Simulation summary

ωB97M-V/SMD//B3LYP-D4 run on Zr–O bond cleavage in Zr(OH)F₂-OZr(OH)₃ (a cluster model of ZrO₂) by HF together with H₃O⁺ in aqueous solution, 3 further explicit waters, etchant at 1 mol/L, its parts already together, a path on which the metal first binds the new group (remark: this method missed its lab check; the metal has fewer neighbors than in many solids, so may react far more easily than its film; the metal may hold too few waters; ωB97M-V's barriers on metals are below measured ones; forms with a further bridge, which can be much lower, were left out) finished: Gibbs energy barrier at 25 °C (largest rise from the reactants or any minimum reached first) = 54.9 kJ/mol, log10 of the Eyring rate per bond in s⁻¹ (25 °C, 1 mol/L of preassociated etchant) = 3.2
harmonic transition-state theory on rev-vdW-DF2 run on reaction Ir(acac)(CO)₂* → Ir(CH₃C(O)CC(CH₃)O)(CO)₂* + H* on Ir(111) precovered with 5.0 C₂H₅ per nm², 1.61 nm² cell, acac: acetylacetonate (remark: this method missed its lab check on clean surfaces' barriers; the barrier may be too low, as DFT didn't follow the whole path; DFT didn't follow the whole path; may be too fast, as any rise to the separated fragments isn't counted) finished: log10 of the forward rate constant in s⁻¹ (200 °C) = -5.3, log10 of the forward rate constant in s⁻¹ (300 °C) = -1.8, log10 of the forward rate constant in s⁻¹ (400 °C) = 0.6, log10 of the reaction probability per collision from the gas (300 °C, if the layer doesn't block it) = -9.5
r2SCAN on r2SCAN+rVV10 geometries run on α-Al₂O₃ (0001) (hydroxylated, bridging OH: 15.3 nm⁻²), N atom (in NH; bonded to H, and to O of the surface; donating an H bond to O) of reacted atomic N (turned into NH (with H from the slab, on O)), coverage 0.73 per nm² (remark: other products may be lower; less sure, as electrons probably drifted into a level that the hole pulls down) finished: Bader charge of N (with the core hole, counting its charge) = -0.47 e, local spin moment of N (with the core hole) = 0.20 μB, adsorbate's gain of Bader electrons with the core hole (which overstates the charge transfer) = 0.91
HSE06 run on ferroelectric lithium tantalate, silver atom occupying a tantalum lattice site (AgTa) finished: distance from the Ag atom to its nearest neighbour, O (charge -4) = 2.20 Å, displacement of the Ag atom from the lattice site (charge -4) = 0.21 Å
r²SCAN run on amorphous In-Zn-O with In:Zn = 1:1, O atom (bonded to 1 In and 2 Zn; 2.74 Å from the defect) at interstitial H (charge +1; as a hydroxyl; nearest metals In at 2.4 Å, Zn at 2.4 Å, In at 2.7 Å, Zn at 2.7 Å and In at 2.7 Å) (remark: not checked against measurements; a learned potential made the glass; without the cell's charged background, about 0.2 eV higher per unit of positive charge; with the core hole its sign may differ) finished: initial-state O 1s binding-energy shift (relative to its element's mean in the defect-free film) = -0.36 eV, initial-state O 1s binding-energy shift (relative to the same atom without the defect) = 0.11 eV
r²SCAN run on amorphous In-Zn oxide (In:Zn = 2:1), In atom (bonded to 5 O; to 6 O without the defect; 2.10 Å from the defect) at an O vacancy with one H 3.1 Å away (charge -1; as H on metal; the missing O was bonded to 3 In; the metals nearest to the vacant site are In at 1.5 Å, In at 2.1 Å, In at 2.4 Å, Zn at 2.4 Å and In at 3.6 Å) (remark: not checked against measurements; a learned potential made the glass; it may ionize in a larger cell; metals trap two of the electrons, and in HSE06 such forms are almost never as stable as charge +1; includes a lasting rearrangement of the glass; without the cell's charged background, about 0.2 eV higher per unit of positive charge; with the core hole its sign may differ) finished: initial-state In 1s binding-energy shift (relative to its element's mean in the defect-free film) = 0.28 eV, initial-state In 1s binding-energy shift (relative to the same atom without the defect) = 0.41 eV
r2SCAN-D4/SMD//B3LYP-D4 with no outer waters run on aqueous conversion of [Ce(C2O4)2(H2O)5] (capped square antiprismatic, singlet, ligand bound by 4 carboxyl O) to [Ce(C2O4)2(H2O)3] (capped trigonal prismatic, singlet, ligand bound by 4 carboxyl O), balanced by liquid water; ligand, in any protonation state: oxalate (remark: not checked against measurements) finished: standard Gibbs energy change at 25 °C = 3.5 kJ/mol
r²SCAN run on wurtzite Zn₀.₆₇Mg₀.₃₃O doped with Ge (4.17% of cation sites), charge-compensated by cation vacancies (4.17% of cation sites), stress-free, one quasi-random Zn28Mg16Ge2O48 cell, single domain (remark: the same calculation in r2SCAN+rVV10 missed its lab check) finished: piezoelectric constant d33 = 17.6 pm/V, piezoelectric constant d31 = -7.2 pm/V, piezoelectric constant d15 = -9.9 pm/V, piezoelectric constant d33,f of a clamped film (along c) = 9.52 pm/V
LAK on r2SCAN geometries run on non-crystalline In–Ga–Zn oxide with [In]:[Ga]:[Zn] = 1:3:6, O atom (bonded to 2 Ga and 1 Zn; 3.79 Å from the defect) at interstitial H (charge -1; as H on metal; nearest metals Zn at 1.7 Å, Ga at 1.9 Å, Zn at 2.1 Å, Ga at 2.4 Å and Zn at 2.9 Å) (remark: such values missed their lab check; a learned potential made the glass; usually not the lowest form at this charge) finished: quadrupole coupling C_Q of ¹⁷O = 4.44 MHz
ωB97X-D3(BJ) run on the gas-phase protolysis SiH(CH3)3 + CH3SH → SiH(CH3)2(SCH3) + CH4 finished: reaction entropy at 298 K and 1 bar = -10.8 J/(mol K), zero-point contribution to the reaction enthalpy = 3.8 kJ/mol
PBEsol on r2SCAN geometries run on Re on Ru's site in amorphous Ru50Ti50, mean over sites (remark: not checked against measurements; a learned potential made the glass; sites were chosen for an easy hop of the host's atom) finished: binding energy to a neighbouring Ru vacancy (positive if they attract) = -0.04 eV, barrier to hop into a neighbouring Ru vacancy = 0.68 eV
PBEsol on rescaled r2SCAN geometries run on RuAl in Pm-3m, N-O pair (interstitial N and interstitial O), CsCl type structure, 108-site supercell, 3.69 Å apart, sharing no host neighbours, N beside 2 Al and 4 Ru, O beside 2 Al and 2 Ru (remark: not checked against measurements; the interaction reaches far, so further shells and periodic images may matter) finished: binding energy (positive if they attract) = -0.157 eV
HISS run on V_O + N near the interface of amorphous HfO₂ on single-layer WS₂, 1.1 Å into the amorphous HfO2 from interface 1 (remark: one site in one model; the defect moves or rebonds away from this site; a lower structure may be missing; not checked against measurements) finished: binding energy (positive if bound) relative to a free N atom (charge +2 before and after) = 1.18 eV, binding energy (positive if bound) relative to a free N atom (Fermi level at the VBM of monolayer WS2) = 1.59 eV, binding energy (positive if bound) relative to a free N atom (Fermi level at mid-gap of monolayer WS2) = 1.90 eV, binding energy (positive if bound) relative to a free N atom (Fermi level at the CBM of monolayer WS2) = 3.66 eV
r²SCAN run on Cr at the Cu(111)/TiN(111) coincidence interface with Ti-terminated TiN, one solute atom per 0.66 nm², matched at 4:3 surface cells, rotated by 30°, TiN strained by -2.4% and -2.4% (remark: not checked against measurements; an idealized interface, with no sites tried inside the TiN; the conductor would break within itself first) finished: free-surface segregation energy from a substitutional site in bulk Cu (negative if bound) (solute on the TiN fracture surface) = -0.08 eV
HSE06-D3(BJ)//r2SCAN+rVV10 run on a-SiO₂ surface at a coverage of 4.1 F nm⁻², etch step (*O)2SiF2 + CF2(g) → (*O)SiF2-CF2-*O (CF2 inserting into the Si-O back bond; once the site has reacted with 1 HF), at a site with one Si that starts bonded to F at 1.56, F at 1.57, O at 1.60 and O at 1.60 Å, whose 1.60 Å bond breaks, 1.45 nm² cell (remark: not checked against measurements; one patch of a glass that a learned potential made; one site of one small amorphous model; the surface is metastable, as it has a lower form) finished: adsorption energy before reaction (negative if bound) = -0.23 eV, reaction energy (from the separated reactants to the product) = -0.85 eV
HSE06+D3(BJ) run on O vacancy near the interface of a-HfO₂ on ML WSe₂, 6.3 Å into the amorphous HfO2 from interface 1, at a site bonded to 3 Hf (remark: one site in one model) finished: net spin moment (charge state +2) = 0.00 μB, shortest distance across the vacancy, Hf-Hf (charge state +2) = 3.50 Å
HSE06 run on diamond-cubic Ge in Fd-3m, Bi on Ge's site next to C on Ge's site, in its lowest form at each charge finished: relaxation volume (charge 0) = -7.5 Å³, slope of the formation energy with tensile biaxial strain in the (001) plane (charge 0) = 44 meV/%, slope of the formation energy with tensile strain under uniaxial stress along [110] (charge 0, minimum over orientations) = -14 meV/%, slope of the formation energy with tensile strain under uniaxial stress along [110] (charge 0, maximum over orientations) = 58 meV/%
r²SCAN run on non-crystalline In–Ga–Zn oxide with [In]:[Ga]:[Zn] = 2:1:3, Zn atom (bonded to 4 O; 2.99 Å from the defect) at an O vacancy with two H 3.6 and 3.9 Å away (charge +2; as one H on metal and a hydroxyl; the missing O was bonded to 1 In and 3 Zn; the metals nearest to the vacant site are Zn at 1.7 Å, Zn at 2.2 Å, Zn at 2.2 Å, In at 2.5 Å and Zn at 3.0 Å) (remark: such values missed their lab check; a learned potential made the glass; the sign means little, as η is near 1) finished: quadrupole coupling C_Q of ⁶⁷Zn = -17.9 MHz, field-gradient asymmetry η = 0.90
r2SCAN-D4/SMD//B3LYP-D4 run on Ga–O bond cleavage in GaF₂(H₂O)-OGa(OH)₂(H₂O) (a cluster model of Ga₂O₃) by H₂O₂ in aqueous solution with the reagent's O–O bond left intact, 3 further explicit waters, etchant at 1 mol/L, a path on which the metal first binds the new group (remark: this method missed its lab check; includes the metal's uptake of water; the metal may hold too few waters; forms with a further bridge, which can be much lower, were left out) finished: Gibbs energy of the reactant complex relative to the separated reactants (25 °C) = -43.1 kJ/mol, Gibbs energy of the first transition state relative to the separated reactants (Ga-O forms and H transfer, 25 °C) = -20.1 kJ/mol, Gibbs energy of the intermediate relative to the separated reactants (with the bond whole and a new group other than water on the metal, 25 °C) = -37.6 kJ/mol, Gibbs energy of the second transition state relative to the separated reactants (Ga-O breaks, 25 °C) = -4.9 kJ/mol, Gibbs energy of the product complex relative to the separated reactants (25 °C) = -22.1 kJ/mol
r²SCAN run on amorphous In-Ga-Zn oxide (In:Ga:Zn = 1:1:2), Zn atom (bonded to 4 O at 1.90 to 2.00 Å), defect-free, quenched sample 8 (remark: such values missed their lab check; a learned potential made the glass) finished: quadrupole coupling C_Q of ⁶⁷Zn = -10.6 MHz, field-gradient asymmetry η = 0.21
r2SCAN+rVV10 run on aminated monoclinic HfO2(001), with 3.8 bridging NH2 and 3.8 bridging OH per nm², band of the bend of OH bonded to two Hf (the higher in wavenumber of 2 such; 3 modes per cell) at the reacting site before the step N-H* + HfCl4 → N-HfCl3* + HCl, 1.1 nm² cell (remark: such values missed their lab check in r2SCAN+rVV10) finished: harmonic wavenumber (intensity-weighted mean) = 1212 cm-1, harmonic wavenumber with D in place of H = 875 cm-1
PBEsol run on Ta diffusion along the (20-21)[1-210] symmetric tilt grain boundary in hcp Ru (remark: the same calculation in r2SCAN missed its lab check) finished: activation energy including any defect formation (along [1-210]) = 3.57 eV, activation energy including any defect formation (along [10-1-4]) = 4.85 eV, activation energy in the easiest direction minus the bulk's = -1.79 eV, activation energy in the easiest direction minus the bulk's, plus the segregation energy = -2.36 eV
HSE06 on r2SCAN+rVV10 geometries run on cubic (zinc blende) AlN with 2.08% cation substitution by Hf and 2.08% anion substitution by C, stress-free, one quasi-random Al47HfCN47 cell (remark: not checked against measurements) finished: energy relative to the wurtzite phase = 60.9 meV per formula unit
r²SCAN run on amorphous Ga-Zn-O with Ga:Zn = 1:2, Zn atom (bonded to 4 O at 1.90 to 2.00 Å), defect-free, quenched sample 3 (remark: such values missed their lab check; a learned potential made the glass) finished: quadrupole coupling C_Q of ⁶⁷Zn = 18.5 MHz, field-gradient asymmetry η = 0.69